{"compound": "YNi4In", "space_group": "F-43m", "system": "neutral Y-on-In antisite, 24-atom cell", "method": "r2SCAN meta-GGA", "average outward relaxation of the first-neighbor shell around the defect [Å]": 0.020, "largest displacement magnitude among host-lattice atoms [Å]": 0.065}
{"compound": "SnAl3Pt4La2", "space_group": "P-4m2", "system": "neutral Pt vacancy (site 1 of 3), 30-atom cell", "method": "r2SCAN meta-GGA", "average outward relaxation of the first-neighbor shell around the defect [Å]": -0.109, "largest displacement magnitude among host-lattice atoms [Å]": 0.153}
{"compound": "MoZr2Ti2C5", "space_group": "R3m", "system": "neutral C vacancy (site 5 of 5), 40-atom cell", "method": "r2SCAN meta-GGA", "average outward relaxation of the first-neighbor shell around the defect [Å]": 0.083, "largest displacement magnitude among host-lattice atoms [Å]": 0.133}
{"compound": "In5CoY", "space_group": "P4/mmm", "system": "neutral antisite In on the Y sublattice, 28-atom cell", "method": "r2SCAN meta-GGA", "average outward relaxation of the first-neighbor shell around the defect [Å]": -0.011, "largest displacement magnitude among host-lattice atoms [Å]": 0.090}
{"compound": "InSc2Mg", "space_group": "Pmmm", "system": "neutral Sc vacancy, 32-atom cell", "method": "r2SCAN meta-GGA", "average outward relaxation of the first-neighbor shell around the defect [Å]": -0.041, "largest displacement magnitude among host-lattice atoms [Å]": 0.216}
{"compound": "Ga8P5Sb3", "space_group": "Pm", "system": "neutral P-on-Ga antisite (site 7 of 8), 32-atom cell", "method": "r2SCAN meta-GGA", "average outward relaxation of the first-neighbor shell around the defect [Å]": 0.092, "largest displacement magnitude among host-lattice atoms [Å]": 0.276}
{"compound": "AgRh3Ba8", "space_group": "R-3m", "system": "neutral Rh vacancy, 24-atom cell", "method": "r2SCAN meta-GGA", "average outward relaxation of the first-neighbor shell around the defect [Å]": 0.169, "largest displacement magnitude among host-lattice atoms [Å]": 0.190}
{"compound": "Al2Ga6AsSb7", "space_group": "P3m1", "system": "neutral Ga vacancy (site 5 of 6), 48-atom cell", "method": "r2SCAN meta-GGA", "average outward relaxation of the first-neighbor shell around the defect [Å]": -0.273, "largest displacement magnitude among host-lattice atoms [Å]": 0.305}
{"compound": "Ga4Pd8Y", "space_group": "C2/m", "system": "neutral antisite Y on the Ga sublattice, 26-atom cell", "method": "r2SCAN meta-GGA", "average outward relaxation of the first-neighbor shell around the defect [Å]": 0.100, "largest displacement magnitude among host-lattice atoms [Å]": 0.140}
{"compound": "In4Rb", "space_group": "I4/mmm", "system": "neutral antisite In on the Rb sublattice, 25-atom cell", "method": "r2SCAN meta-GGA", "average outward relaxation of the first-neighbor shell around the defect [Å]": -0.028, "largest displacement magnitude among host-lattice atoms [Å]": 0.083}
{"compound": "RuTaP", "space_group": "Pnma", "system": "neutral antisite Ru on the Ta sublattice, 24-atom cell", "method": "r2SCAN meta-GGA", "average outward relaxation of the first-neighbor shell around the defect [Å]": -0.016, "largest displacement magnitude among host-lattice atoms [Å]": 0.092}
{"compound": "Ba2F2BrI", "space_group": "P4mm", "system": "neutral Br vacancy, 24-atom cell", "method": "r2SCAN meta-GGA", "average outward relaxation of the first-neighbor shell around the defect [Å]": -0.009, "largest displacement magnitude among host-lattice atoms [Å]": 0.051}
{"compound": "Zn2CdSe3", "system": "neutral Cd vacancy in a sheet, 36-atom cell", "method": "r2SCAN meta-GGA", "remark": "doubtful: the result may have an error that comes from the set-up or the analysis", "average outward relaxation of the first-neighbor shell around the defect [Å]": -0.172}
{"compound": "TiNi2CuAl2", "space_group": "Amm2", "system": "neutral Al vacancy (next to 4 Al, 2 Cu, 6 Ni and 2 Ti), 24-atom cell", "method": "r2SCAN meta-GGA", "average outward relaxation of the first-neighbor shell around the defect [Å]": 0.006, "largest displacement magnitude among host-lattice atoms [Å]": 0.443}
{"compound": "AgCN4H4", "space_group": "P-1", "system": "neutral antisite N on the Ag sublattice, 40-atom cell", "method": "r2SCAN+D3(BJ)", "average outward relaxation of the first-neighbor shell around the defect [Å]": 0.059, "largest displacement magnitude among host-lattice atoms [Å]": 1.431}
{"compound": "ZnCu4Ca2Ge3", "space_group": "P-4m2", "system": "neutral Ge vacancy (5-fold site), 30-atom cell", "method": "r2SCAN meta-GGA", "average outward relaxation of the first-neighbor shell around the defect [Å]": -0.443, "largest displacement magnitude among host-lattice atoms [Å]": 2.723}
{"compound": "ZnCu3Ca2Ge4", "space_group": "P-4m2", "system": "neutral antisite Ca on the Cu sublattice (4-fold site), 30-atom cell", "method": "r2SCAN meta-GGA", "average outward relaxation of the first-neighbor shell around the defect [Å]": 0.244, "largest displacement magnitude among host-lattice atoms [Å]": 0.252}
{"compound": "Au4LaCa3", "space_group": "Im-3m", "system": "neutral antisite La on the Au sublattice, 32-atom cell", "method": "r2SCAN meta-GGA", "average outward relaxation of the first-neighbor shell around the defect [Å]": 0.192, "largest displacement magnitude among host-lattice atoms [Å]": 0.247}
{"compound": "MgZn6O7", "space_group": "R3m", "system": "neutral Zn vacancy (site 1 of 6), 42-atom cell", "method": "r2SCAN meta-GGA", "average outward relaxation of the first-neighbor shell around the defect [Å]": 0.227, "largest displacement magnitude among host-lattice atoms [Å]": 0.247}
{"compound": "BaGa2Si2", "space_group": "Cmcm", "system": "neutral Ga vacancy, 30-atom cell", "method": "r2SCAN meta-GGA", "average outward relaxation of the first-neighbor shell around the defect [Å]": 0.045, "largest displacement magnitude among host-lattice atoms [Å]": 0.141}
{"compound": "ZnSc2La", "space_group": "P4/mmm", "system": "neutral antisite La on the Sc sublattice, 32-atom cell", "method": "r2SCAN meta-GGA", "average outward relaxation of the first-neighbor shell around the defect [Å]": 0.055, "largest displacement magnitude among host-lattice atoms [Å]": 0.169}
{"compound": "ZnAgCr4S8", "space_group": "I-4m2", "system": "neutral antisite Ag on the Cr sublattice, 28-atom cell", "method": "GGA-PBEsol", "average outward relaxation of the first-neighbor shell around the defect [Å]": 0.162, "largest displacement magnitude among host-lattice atoms [Å]": 0.234}
{"compound": "ZnAu4PdMg2", "space_group": "P4/mmm", "system": "neutral antisite Pd on the Au sublattice, 32-atom cell", "method": "r2SCAN meta-GGA", "average outward relaxation of the first-neighbor shell around the defect [Å]": -0.028, "largest displacement magnitude among host-lattice atoms [Å]": 0.070}
{"compound": "CrWTa4", "space_group": "P4/mmm", "system": "neutral Ta vacancy (next to 1 Cr, 9 Ta and 4 W), 24-atom cell", "method": "r2SCAN meta-GGA", "average outward relaxation of the first-neighbor shell around the defect [Å]": -0.034, "largest displacement magnitude among host-lattice atoms [Å]": 0.093}